polar orthorhombic (Pca21) ZrO2 with Al on 6.25% of the cation sites and compensating vacancies on 1.56% of the O sites, with the dopants filling adjacent cation planes in turn, normal to the polar phase's c axis, stress-free, Zr30Al2O63 cell by PBEsol (remark: not checked against measurements) -> bulk modulus (Voigt–Reuss–Hill average) 195 GPa, shear modulus G (VRH) 93 GPa
Ce-doped polar orthorhombic HfO₂ (Pca2₁) with Ce on 6.25% of cation sites, (001) film at +3% biaxial strain, one quasi-random Hf30Ce2O64 cell, uniform polarization reversal with oxygen crossing the cation planes, through Pbcm by HSE06 on r²SCAN+rVV10 geometries (remark: not checked against measurements) -> ferroelectric switching barrier 214.9 meV per formula unit